Simulation summary

At the ωB97M-V/SMD//B3LYP-D4 level, the B(NH2)2–NHB(NH2)2 cluster model of boron nitride with its B–N bond cleaved by HF in aqueous solution (3 additional explicit water molecules, 1 M etchant, associative mechanism) (remark: this method missed its lab check; probably overstates the barrier, as another protonated group would leave first) shows a gas-phase electronic term ΔE‡_gas of the Gibbs energy of activation at 25 °C of 87.6 kJ mol⁻¹, a solvation part of ΔG_act (continuum model, T = 25 °C) of -47.9 kJ mol⁻¹, a vibrational zero-point term in the activation Gibbs energy at T = 25 °C of -0.5 kJ mol⁻¹, a thermal enthalpy contribution to ΔG‡ at 25 °C of -1.7 kJ mol⁻¹ and an entropic contribution (−TΔS‡) to the Gibbs free energy of activation at 25 °C of 3.7 kJ mol⁻¹.
At the HSE06 level, substitutional arsenic on the silicon site next to substitutional vanadium on the silicon site in 4H-SiC (4H polytype, charge +1, spin 1/2, on the hexagonal site of Si and the quasi-cubic site of Si, about Cs symmetry, nucleus: As with 4 C at 1.91 to 1.93 Å, part of the defect, 3.17 Å from the atom with the most spin) (remark: the isotropic part lacks core polarization; in a test radical the isotropic part was over 25% off the all-electron value) shows a smallest-magnitude principal value of the ⁷⁵As hyperfine tensor of 115 MHz, a ⁷⁵As A-tensor principal value (second largest in magnitude) of 116 MHz and an arsenic-75 hyperfine tensor eigenvalue with the largest absolute value of 136 MHz.
According to LAK on r2SCAN geometries, an O atom (bonded to 1 Ga and 3 Zn; 3.18 Å from the defect) at an O vacancy (charge 0; the missing O was bonded to 2 In and 2 Zn; nearest metals Zn at 1.6 Å, Zn at 1.7 Å, In at 2.0 Å, In at 2.3 Å and Ga at 3.3 Å) in amorphous multicomponent oxide with In, Ga and Zn cations in a mole ratio of 5:1:3 (remark: such values missed their lab check; a learned potential made the glass; the structure isn't a minimum in HSE06) has a ¹⁷O QCC (C_Q) of 2.77 MHz.
According to r2SCAN ΔSCF on r2SCAN+rVV10 geometries, a Cl atom (bonded to Si, and to La of the surface) of intact adsorbed SiMe3Cl on bare hexagonal La2O3(0001) (coverage 0.83 per nm²) (remark: not checked against measurements; at best metastable, as a reacted form is lower) has an initial-state part of the Cl 2p3/2 shift (relative to Cl bonded to Si in gaseous SiMe3Cl) of 0.60 eV.
According to DD-PBE0 on HSE06 geometries, substitutional lanthanum on the zirconium site next to substitutional nitrogen on the oxygen site in ZrSiO4 (I4_1/amd) (charge 0, spin 1, about Cs symmetry, nucleus: O with 1 Si at 1.61 Å, 1 Zr at 2.16 Å and 1 La at 2.34 Å, 2.76 Å from the atom with the most spin) (remark: the ground state is unsure) has an isotropic hyperfine parameter a for ¹⁷O of -1.12 MHz, a ¹⁷O dipolar hyperfine coupling T (A∥ = a_iso + 2T) of -1.05 MHz, an electric quadrupole interaction constant eQV_zz/h of O-17 of -3.00 MHz and a local spin population from Voronoi analysis of 0.013 electrons.
At the r²SCAN level, N on O's site in a stack of monoclinic HfO2(010) between TiN(001) electrodes with 3.7 more O per nm² (4.3 Å from the electrode's outer plane at interface 1, in the monoclinic HfO2, at a site bonded to 3 Hf, 9.4×10¹³ per cm²) (remark: one site in one model; only its sign was checked against measurements) shows an electron barrier shift (positive for an increase in effective work function) of 0.15 eV.
At the HISS level, F on O's site in HfZrO4 (Pc) (on the O site with 1 Hf + 2 Zr neighbours at a mean 2.11 Å, net spin 1 μB at charge 0 and 0 μB at charge -1) (remark: such barriers missed their lab check, and real ones can be far lower) shows a classical barrier to electron trapping by the defect in charge state 0, from configuration-coordinate curves of 0.26 eV.
At the ωB97M-V/SMD//B3LYP-D4 level, the third transition state in the aqueous cleavage of the Si-H bond of Si(SiH3)2F-H (a cluster model of silicon) by water (helped by H3PO4) (3 further explicit waters, etchant at 1 mol/L, associative path; at this point: Si-H breaks and H transfer) shows a Si-H Wiberg bond order (bond to the leaving group) of 0.40, a partial charge on the central Si from IAO population analysis of 0.98 e and a partial charge on the leaving hydrogen from intrinsic atomic orbital analysis of -0.30 e.
According to PBEsol on rescaled r2SCAN geometries, H trapped at a vacancy of Ta in TaSi2 (P6222) (H next to 2 Si and 1 Ta) (remark: not checked against measurements) has a ZPE-uncorrected E_bind(H_i–vacancy) with attraction taken as positive of 0.53 eV and a zero-point-corrected vacancy binding energy E_bind of interstitial H (ZPE from r2SCAN, positive when binding is favorable) of 0.55 eV.
At the harmonic transition-state theory on r2SCAN+rVV10//rev-vdW-DF2 level, the reaction Ti(C2H5)CpCl2* → TiCpCl2* + C2H5* on Al-terminated Al3Ti(110) (remark: the same calculation in rev-vdW-DF2 missed its lab check on barriers; a bond is so stretched that an adsorbate may be little more than its pieces; may include the slab's own magnetism; no saddle was found on the path) shows a log10 of the forward rate coefficient in s⁻¹ at 200 °C of 9.5, a log10 of the forward rate coefficient in s⁻¹ at 300 °C of 10.4 and a log10 of the forward rate coefficient in s⁻¹ at 400 °C of 10.9.
According to PBEsol, the band of the Ga-O stretch of O bonded to Al and Ga (mixed with the Al-O stretch of O bonded to Al and Ga; one mode per cell) at the reacting site after the step AlMe2* → AlMe* + Me* (earlier: AlMe3 monomer dissociates at its bond to Me) on bare amorphous InGaZnO4 (1.2 nm² cell) (remark: one small patch, and a learned potential made the glass; the product may have lower forms) has a mean length of the bonds involved in the stretch of 1.789 Å.
According to G0W0@ωB97X-D3(BJ)//ωB97X-D3(BJ), gaseous GeMe3(SiH3) (name: trimethyl(silyl)germane) has an ionisation energy of occupied level 1, counted from the highest, degenerate levels grouped of 9.7 eV, an ionisation energy of occupied level 2, counted from the highest, degenerate levels grouped of 10.6 eV, an ionisation energy of occupied level 3, counted from the highest, degenerate levels grouped of 12.4 eV, an ionisation energy of occupied level 4, counted from the highest, degenerate levels grouped of 13.9 eV, an ionisation energy of occupied level 5, counted from the highest, degenerate levels grouped of 14.4 eV and an ionisation energy of occupied level 6, counted from the highest, degenerate levels grouped of 15.8 eV.
At the ωB97M-V/SMD//B3LYP-D4 level, the aqueous cleavage of the Sc-O bond of Sc(OH)2(H2O)-OSi(OH)3 (a cluster model of a silicate of Sc) by water (3 further explicit waters, in pure water, hydrolysis) (remark: this method missed its lab check; includes the metal's uptake of water; the metal may hold too few waters; forms with a further bridge, which can be much lower, were left out) shows a ΔG of the reactant complex vs. separated reactants (25 °C) of -51.5 kJ mol⁻¹, a ΔG_TS relative to the free reactants for Sc–O bond scission at 25 °C of 3.5 kJ mol⁻¹ and a ΔG_PC relative to isolated reactants (T = 25 °C) of -31.8 kJ mol⁻¹.
At the r2SCAN+rVV10 on rev-vdW-DF2 geometries level, an ordered monolayer of the carboxylic acid C5H10O2 (R-COOH → RCOO* + ½ H2, R = butyl) on bare Al(111) (3.63 molecules per nm², 1 per cell) (remark: not checked against measurements) shows a work function Φ of the uncoated substrate of 4.17 eV.
According to HSE06 on r2SCAN geometries, a Zn atom (bonded to 4 O at 1.91 to 2.06 Å) in amorphous gallium-zinc oxide (1:1 Ga:Zn) (pristine, quenched model 5) (remark: such values missed their lab check; a learned potential made the glass; the sign means little, as η is near 1) has a ⁶⁷Zn quadrupole coupling constant (C_Q) of -15.1 MHz.
According to binary-encounter-Bethe (BEB) theory on G0W0 levels//ωB97X-D3(BJ), gaseous GeH(OMe)3 (name: trimethoxygermane) (remark: not checked against measurements) has a σ_ion (total, electron impact, 100 eV) of 17.4 Å², a σ_ion (total, electron impact, 200 eV) of 14.2 Å², a σ_ion (total, electron impact, 500 eV) of 8.53 Å² and a σ_ion (total, electron impact, 1000 eV) of 5.21 Å².
At the ωB97M-V/SMD//B3LYP-D4 level, the reaction Si(SiH3)2(OH)-SiH3 + OH⁻ (Si-Si cleavage, aqueous, Si cluster model) (4 additional explicit water molecules, 1 M etchant, associative mechanism) (remark: this method missed its lab check) shows a gas-phase electronic term ΔE‡_gas of the Gibbs energy of activation at 25 °C of 76.0 kJ mol⁻¹, a solvation part of ΔG_act (continuum model, T = 25 °C) of -24.9 kJ mol⁻¹, a vibrational zero-point term in the activation Gibbs energy at T = 25 °C of -13.4 kJ mol⁻¹, a thermal enthalpy contribution to ΔG‡ at 25 °C of -1.2 kJ mol⁻¹ and an entropic contribution (−TΔS‡) to the Gibbs free energy of activation at 25 °C of 2.5 kJ mol⁻¹.
According to HISS, interstitial H near the interface of nitrided SiO2 on 4H-SiC(11-20) (2.1 Å into the amorphous SiO2 from interface 1, bonded to 1 N at charge +1, bonded to 1 Si at charge -1) (remark: one site in one model; one charge is only metastable; its rebonding leaves an atom further out short of a bond; its depth differs with its charge; the same calculation in HSE06 missed its lab check) has a defect level (+1/0) above E_V of 4H-SiC of 3.89 eV.
According to HSE06, substitutional scandium on the magnesium site next to hydrogen at an interstitial site in rock-salt MgO (charge +1, spin 1/2, about C3v symmetry, nucleus: Mg with 6 O at 2.08 to 2.11 Å, 3.38 Å from the atom with the most spin, mean of 3 alike) (remark: this charge is never the stable one; the isotropic part lacks core polarization) has an isotropic hyperfine constant a(²⁵Mg) of -0.62 MHz and a ²⁵Mg axial hyperfine parameter b (A∥ = a + 2b) of -0.20 MHz.
According to r2SCAN+rVV10, the reaction O-H* + O-ZrCl3* → (O)2ZrCl2* + HCl (later ligand exchange; following O-H* + ZrCl4 → O-ZrCl3* + HCl; the grafted Zr is bonded to two O and one OH of the surface) on hydroxylated monoclinic HfO2(-111), with 2.3 terminal OH and 2.3 bridging OH per nm² (1.31 nm² supercell) has a TS bond length of the new H-Cl bond of 1.34 Å, a saddle-point distance R(O···H) of the bond broken in the reaction of 1.78 Å, a saddle-point distance R(Hf···Cl) of the bond broken in the reaction of 3.02 Å, a saddle-point distance R(Zr···Cl) of the bond broken in the reaction of 2.98 Å and a lower bound on the magnitude of the unstable-mode frequency at the transition state of 235 cm^-1.
According to HSE06, Bi on Sc's site in cubic Sc2O3 (Ia-3) (on the 8a site with 6 O neighbours at a mean 2.12 Å) (remark: spin-orbit coupling matters here, and is left out; the host's gap may be too narrow) has a (2+/0) CTL above the VBM of 2.06 eV, a (2+/0) CTL below the CBM of 3.65 eV, a (0/2−) CTL above the VBM of 4.94 eV and a (0/2−) CTL below the CBM of 0.77 eV.
According to PBEsol, substitutional carbon on the oxygen site in monoclinic ZrO2 (3-fold O site, q = -2) has a minimum carbon–zirconium separation r_min of 2.03 Å, a k_stretch(C–Zr) for the nearest Zr of 13.2 eV/Å², a separation of carbon from its 2nd nearest neighbouring zirconium atom of 2.05 Å, a C–Zr stretching force constant for the 2nd nearest Zr atom of 11.5 eV/Å², a distance between C and its 3rd closest Zr neighbor of 2.12 Å and a C–Zr bond-stretching force constant k (3rd closest Zr atom) of 7.6 eV/Å².
At the r2SCAN+rVV10 level, a gain peak (mostly the symmetric Si-H stretch of SiH2 bonded to Cl and O) in the infrared difference spectrum (after less before, reacting groups only, field normal to the surface, 20 cm-1 line width) of the step O-SiMe3* + SiH2Cl2 → O-SiH2Cl* + SiMe3Cl (earlier: SiMe3(NMe2) binds at O-H and loses NMe2 as HNMe2) on α-cristobalite SiO2(101) with 4.9 single silanols per nm² (1.6 nm² cell) (remark: such values missed their lab check in r2SCAN+rVV10; the product may have lower forms) shows a harmonic normal-mode frequency of 2265 cm^-1.
At the HSE06 level, a Ga vacancy with added H near the interface of pseudomorphic Al0.25Ga0.75N on GaN(0001) (4.2 Å into the Al0.25Ga0.75N from interface 1, the Ga face, (0001), of GaN against Al0.25Ga0.75N) (remark: one site in one model; the defect moves or rebonds away from this site; not checked against measurements) shows a binding energy (positive if bound) relative to interstitial H 5.0 Å into the Al0.25Ga0.75N (Fermi level at the VBM of GaN) of 1.68 eV.